Calculated properties

crystal	symmetry	method	density of states within about 0.4 eV of the Fermi energy [states/eV per atom]
Zr3Nb2WN6	P3m1	r²SCAN+SOC	0.339